First-principles data

Formula, Space group, System, Theory, Result
Pd6Cu2AsS, P2, -, HSE06, computed Eg 0.00 eV
Si8Ti15V, P-3m1, -, r2SCAN, calculated density 4.63 g/cm^3; energy above the convex hull of competing phases 74 meV atom⁻¹; E_coh per atom 5.32 eV/atom; DOS at the Fermi level 0.26 per eV per atom
As4BeSi2Zn, I-42m, neutral zinc vacancy (V_{Zn}), r2SCAN, change in net magnetic moment per vacancy 0.00 Bohr magnetons
Au3Se4Ta, P-43m, -, r2SCAN+rVV10, elastic shear modulus 16 GPa; modulus of elasticity in tension 42 GPa
Sc2GeSe4, R-3m, -, r2SCAN+rVV10, average volume per atom 23.7 Å³ per atom
BaLiMgO12P2STl, P-3, -, r2SCAN+rVV10, average volume per atom 12.2 Å³ per atom
Ti2Mn3Co, P63/mmc, -, r2SCAN, bulk elastic modulus 94 GPa
AsZr3(211) slab, P42/n, -, r2SCAN, specific surface energy 1.76 J/m^2